DFT results

## V₃Ni₁₂Al (space group #187)
DFT-r2SCAN results
largest atomic moment: 0.59 μB
magnetisation: 0.10 T
size of the spin polarisation at Fermi level: 27 %
lead of parallel spins over the best other order: 22 meV per magnetic atom

## Hf9S17 (space group P3m1)
DFT-r2SCAN results
remark: the magnetic order is undecided
largest atomic moment: 0.06 μB
magnetisation: 0.02 T
size of the spin polarisation at Fermi level: 4 %